{"formula": "Pb3O4 (red lead)", "sg": "No. 55", "xc": "hybrid DFT (HSE06)", "computed Eg (direct) [eV]": 2.45}
{"formula": "Rb2MoBr6", "sg": "No. 139", "xc": "hybrid DFT (HSE06)", "computed Eg (direct) [eV]": 1.21}
{"formula": "FeTiCl5", "sg": "No. 12", "xc": "r²SCAN+U+rVV10", "computed Eg (direct) [eV]": 1.98}
{"formula": "Te2Se", "sg": "No. 156", "xc": "hybrid DFT (HSE06)", "computed Eg (direct) [eV]": 0.78}